Computed values

According to HSE06 hybrid DFT, K2LiP (space group R3m) (remark: doubtful: it relaxed to a cell whose proportions differ from the given one's by over 8%) has a lowest Γ-point phonon frequency excluding acoustic modes (imaginary reported as negative) of 108.5 cm-1. According to DFT-LDA, tellurantimony (diantimony tritelluride) (-0.8% axial strain in the [1-100] direction) has a lowest Γ-point phonon frequency excluding acoustic modes (imaginary reported as negative) of 52.51 cm-1. According to r2SCAN meta-GGA, YScF6 (space group Fm-3m) has a lowest Γ-point phonon frequency excluding acoustic modes (imaginary reported as negative) of 12.62 cm-1, an orientationally averaged electronic relative permittivity εr,∞ of 1.994, a directionally averaged long-wavelength refractive index of 1.412 and an optical anisotropy Δn (ne − no) of 0.000. At the HSE06 hybrid DFT level, B19 PtMo (uniaxial ε_[001] = +1%, ε⊥ = 0) shows a lowest Γ-point phonon frequency excluding acoustic modes (imaginary reported as negative) of 96.82 cm-1. At the r2SCAN meta-GGA level, indium orthovanadate (space group F-43m) (same cell size and shape as InTaO4) shows a lowest Γ-point phonon frequency excluding acoustic modes (imaginary reported as negative) of 143.4 cm-1. At the SevenNet-0 (machine-learned potential) level, ZnNa2O2 (space group Ibam) shows a lowest Γ-point phonon frequency excluding acoustic modes (imaginary reported as negative) of -74.58 cm-1. At the PET-OMat-S (machine-learned potential) level, MgBe3SeTe3 (space group R3m) (uniaxial ε_[0001] = -2.4%, ε⊥ = 0) shows a lowest Γ-point phonon frequency excluding acoustic modes (imaginary reported as negative) of 34.39 cm-1. According to PET-OMat-S (machine-learned potential), AlInNa2SeS3 (space group P1) has a lowest Γ-point phonon frequency excluding acoustic modes (imaginary reported as negative) of 67.66 cm-1. At the HSE06 hybrid DFT level, gamma-caesium lead triiodide (space group Pnma) ((001) plane strained biaxially by -1%) shows a lowest Γ-point phonon frequency excluding acoustic modes (imaginary reported as negative) of 14.84 cm-1. According to r2SCAN meta-GGA, Zn3Au2CuPd6 (space group Cmmm) (P = 10 GPa) has a lowest Γ-point phonon frequency excluding acoustic modes (imaginary reported as negative) of 81.04 cm-1. According to PET-MAD-S 1.6 (machine-learned potential), ordered HgSe0.75Te0.25 (space group R3m) ((11-20) plane strained biaxially by -1.2%) has a lowest Γ-point phonon frequency excluding acoustic modes (imaginary reported as negative) of 13.85 cm-1. At the r2SCAN meta-GGA level, Hf2SiO (space group P63/mmc) (+0.5% biaxial strain in the (0001) plane) shows a lowest Γ-point phonon frequency excluding acoustic modes (imaginary reported as negative) of 60.31 cm-1. According to HSE06+D3(BJ), CdSbSe3 (space group R-3) has a lowest Γ-point phonon frequency excluding acoustic modes (imaginary reported as negative) of 25.03 cm-1. According to N12, Al4NP2Bi (space group Pmm2) (remark: doubtful: it relaxed to a cell whose proportions differ from the given one's by over 8%) has a lowest Γ-point phonon frequency excluding acoustic modes (imaginary reported as negative) of 31.61 cm-1. At the MACE-MPA-0 (machine-learned potential) level, Al3InN3As (space group R3m) ((0001) plane strained biaxially by +1.5%) shows a lowest Γ-point phonon frequency excluding acoustic modes (imaginary reported as negative) of 72.37 cm-1. According to PET-OMat-S+D3(BJ) (machine-learned potential), LiCsSe (space group P4/nmm) has a lowest Γ-point phonon frequency excluding acoustic modes (imaginary reported as negative) of 61.64 cm-1.